First-principles data

Se77As23 glass was studied in r2SCAN+rVV10 (remark: a learned potential made the glass; this method failed its lab check; its conductivities tend to be low), where its AF thermal conductivity at 300 K equals 0.138 W/m-K and its thermal diffusivity coefficient at 300 K equals 0.105 mm²/s.